Calculated properties

At the PBE level, Cd5S3Se2 (Cm) (+3% biaxial strain in the (001) plane) shows an average electron effective mass of 0.08 m_e. At the PBE+D3(BJ) level, trigonal Ti2S3Se (P3m1, #156) (on the lattice of Zr2S3Se) shows a mean nearest-neighbour distance of 2.497 angstrom and a mean distance between the titanium site and the 6 closest atoms of 2.511 angstrom.